First-principles data

A Zn atom (bonded to 5 O; 3.91 Å from the defect) at an O vacancy holding two H (charge 0; as two H on metals; the missing O was bonded to 3 In and 1 Ga; nearest metals Ga at 1.7 Å, In at 2.1 Å, In at 2.3 Å, In at 2.6 Å and Zn at 3.4 Å) in InGaZnO₄ in the amorphous phase was studied in LAK on r²SCAN geometries (remark: such values missed their lab check; a learned potential made the glass), where its quadrupole coupling C_Q of ⁶⁷Zn equals 13.7 MHz.
Si2H6 adsorbed on bare Ru(0001) (coverage 0.99 per nm², reacted: split into Si2H2 (on Ru) and 4 × H (on Ru), 4 Si-H bonds opened) was studied in r²SCAN+rVV10, where its nonlocal dispersion term of the adsorption energy equals -0.57 eV.
An O atom (bonded to 1 In and 3 Zn; 3.13 Å from the defect) at an O vacancy holding one H (charge -1; as H on metal; the missing O was bonded to 4 Zn; nearest metals Zn at 1.8 Å, Zn at 1.9 Å, Zn at 2.1 Å, Zn at 2.7 Å and Zn at 3.1 Å) in amorphous In-Zn oxide (In:Zn = 1:5) was studied in HSE06 on r²SCAN geometries (remark: such values missed their lab check; a learned potential made the glass; it may ionize in a larger cell; metals trap two of the electrons, and in HSE06 such forms are almost never as stable as charge +1), where its quadrupole coupling C_Q of ¹⁷O equals -1.92 MHz.
Within r²SCAN+rVV10, a shorted capacitor of polar (Pca21) Hf0.5Zr0.5O2 (001) between N-ended VN(111) electrodes (8 cation planes thick, ordered alloy, rock-salt VN strained to fit the film, abrupt single-domain model, polarization counted from cubic fluorite) (remark: the same calculation in HSE06 missed its lab check; an electrode reconstructed; sensitive to spin) is found to have an electron barrier (interface that the polarization points away from) of 1.94 eV, an electron barrier (interface that the polarization points toward) of 2.99 eV, a hole barrier (interface that the polarization points away from) of 2.73 eV and a hole barrier (interface that the polarization points toward) of 1.69 eV.
Within HSE06 ΔSCF on r²SCAN geometries, a Ga atom (with a share of the trapped electrons; neighbours O at 1.84, 1.85 and 1.87 Å; nearest metal In at 2.70 Å; 1.59 Å from the defect) at an O vacancy (charge 0; the missing O was bonded to 2 In and 1 Ga; nearest metals Ga at 1.6 Å, In at 1.7 Å, In at 2.2 Å, Zn at 2.7 Å and Ga at 2.7 Å) in amorphous indium gallium zinc oxide with an atomic ratio of In:Ga:Zn = 1:3:2 (remark: not checked against measurements; a learned potential made the glass) is found to have a core-level Ga 2p binding-energy shift (relative to its element's mean in the defect-free film) of -0.61 eV.
Within ωB97M-V//ωB97X-D3(BJ), the pre-reaction complex of the gas-phase reaction HfCl₄ + Si(NH₂)(OSiH₃)₃ → Hf(NH₂)Cl₃ + SiCl(OSiH₃)₃ (singlet; second reactant: a molecular model of an amino group on oxide; surface modeled: silicon oxynitride) (remark: not checked against measurements) is found to have an enthalpy at 298 K relative to the separated reactants of -127.5 kJ/mol.
tin triphosphide (SnP₃) (R3̄m, rhombohedral) (r2SCAN structure) was studied in r²SCAN with spin–orbit coupling + Boltzmann transport with a constant mean free path (remark: not checked against measurements), where its transverse orbital magnetoresistance Δρ/ρ (averaged over three axes, with field times mean free path at 100 T nm) equals 0.51 %, its transverse orbital magnetoresistance Δρ/ρ (averaged over three axes, with field times mean free path at 1000 T nm) equals 21 %, its longitudinal orbital magnetoresistance Δρ/ρ (averaged over three axes, with field times mean free path at 100 T nm) equals 0.30 % and its longitudinal orbital magnetoresistance Δρ/ρ (averaged over three axes, with field times mean free path at 1000 T nm) equals 15 %.
A Cl substitutional on Ni in Ni₅Al₃ (Cmmm, orthorhombic) (the 4e Ni site, with the a axis shorter than b) was studied in PBEsol + defect scattering theory (remark: not checked against measurements), where its residual resistivity in the dilute limit (averaged over directions) equals 43.9 μΩ cm per at.%.
COH* → CO* + H* on the Si-terminated Mo₃Si(110) surface was studied in RPBE//rev-vdW-DF2, where its activation barrier from the adsorbed reactant equals 0.44 eV.
acetylacetone (enol) adsorbed on fluorinated wurtzite ZnO(10-10), with 11.9 F per nm² (coverage 0.75 per nm², reacted: split into C5H7O2 (on Zn) and H (on O), 1 O-H bond opened) was studied in RPBE-D3//r²SCAN+rVV10 (remark: not checked against measurements; the surface is metastable, as it has a lower form; other products may be lower), where its reactive adsorption energy from the gas (negative if exothermic) equals -0.83 eV.
Within transition-state theory on r²SCAN+rVV10, the reaction O-H* + BuCN → O-(BuCN·H)* (BuCN = pentanenitrile) on methylated a-SiO₂ slab modeling SiOCH, bearing 2.8 Si-CH₃ groups and 1.4 OH groups per nm² (1.45 nm² cell, gas at 10 Pa) (remark: this method missed its lab check on sticking probabilities; one patch of a glass that a learned potential made; the slab may have a lower form) is found to have a Arrhenius activation energy of the reaction from the adsorbed state (250 °C) of 2.06 eV, a log10 of the prefactor of the reaction from the adsorbed state in s⁻¹ (250 °C) of 12.4, a log10 of the rate constant of the reaction from the adsorbed state in s⁻¹ (250 °C) of -7.4, a log10 of the reverse rate constant in s⁻¹ (250 °C) of -4.1 and a log10 of the forward rate per site in s⁻¹, ignoring the reverse reaction (250 °C) of -12.9.
C on O's site next to C on O's site in monoclinic HfO2 (P21/c) (charge -1, spin 1/2, on the O site with 4 Hf at a mean 2.20 Å and the O site with 3 Hf at a mean 2.08 Å, about C1 symmetry, nucleus: Hf with 6 O at 2.02 to 2.51 Å and 1 C at 2.23 Å, 2.23 Å from the atom with the most spin) was studied in PBEsol on HSE06 geometries (remark: hardly checked against measurements for such a metal; the orbital term is left out, and may be large; the isotropic part lacks core polarization), where its isotropic ¹⁷⁷Hf hyperfine coupling a equals -19.6 MHz and its axial ¹⁷⁷Hf hyperfine coupling b (A∥ = a + 2b) equals 2.86 MHz.
Within rev-vdW-DF2//r²SCAN+rVV10, the etch step (*Si)2SiCl2 + F2(g) → (*Si)SiCl2F + *SiF (F2 breaking the Si-Si back bond; once the site has reacted with 1 Cl2) on mono-Cl-terminated Si(111), one Cl per top-layer Si (1.15 nm² cell) (remark: not checked against measurements; an adsorbed atom starts beneath the surface; includes the strain of a crowded layer; other bonds change too) is found to have a reaction energy (from the separated reactants to the product) of -7.19 eV.
Within BEEF-vdW on rescaled rev-vdW-DF2 geometries, the P_Cu defect 4.1 Å below the Cu(111) surface (remark: the same calculation in rev-vdW-DF2 missed its lab check on pure metals) is found to have a substitution energy (P taken from gaseous PH3 minus 3/2 H2, Cu returned to solid Cu) of 0.04 eV.
Al(Me-AMD)(CH₃)₂ adsorbed on Al/Ni-terminated NiAl(110) (Me-amd: N,N'-dimethylacetamidinate) was studied in RPBE//rev-vdW-DF2 (remark: the same calculation in rev-vdW-DF2 missed its lab check), where its adsorption energy (negative if bound) equals 0.41 eV and its formation energy (against Al(s), CH4(g), NH3(g) and H2(g)) equals 6.05 eV.
Within RPBE on r²SCAN+rVV10 geometries, tetragonal-phase (P4mm) PbTiO₃(001) with SrO-terminated SrRuO₃(001) top and bottom contacts shorted together (13 cation planes thick, ending in TiO2, cubic perovskite SrRuO3 strained to fit the film, abrupt single-domain model, polarity named as it started) (remark: the same calculation in HSE06 missed its lab check; the film lost most of its polarization as it relaxed; sensitive to spin) is found to have an electron barrier (interface that the polarization points away from) of 0.81 eV, an electron barrier (interface that the polarization points toward) of 0.33 eV, a hole barrier (interface that the polarization points away from) of 0.79 eV and a hole barrier (interface that the polarization points toward) of 1.28 eV.